Simulation summary

crystal & symmetry & case & theory & remark & result & experiment \\
\hline
MoP & P-6m2 & - & MACE-MPA-0 (machine-learned potential) & - & minimum optical phonon frequency ω_min at the Γ point (imaginary modes negative) 197.7 cm-1 & - \\
AgIO₃ & R3m & - & r2SCAN+D4 & without LO-TO splitting & ω_max(Γ) 743 cm-1 & - \\
Sc4Te5Se & C2 & - & PET-OMAD-S (machine-learned potential) & - & isotropic shear modulus μ (Hill approximation) 24.89 GPa; Young's modulus E in the Hill approximation 64.38 GPa; maximum zone-centre vibrational frequency of the computational cell 268.9 cm-1; E_mix (ref. Sc₂Se₃ and Sc₂Te₃, both R-3c) 9.135 meV atom⁻¹; ν_VRH 0.293; polycrystalline longitudinal sound velocity 4.021 km s⁻¹ & - \\
ZnSe & P3m1 & on the lattice of ZnS & HSE06 & - & calculated bandgap 3.17 eV & unstrained ZnSe (cubic, F-43m): band gap 2.67 eV (300 K) \\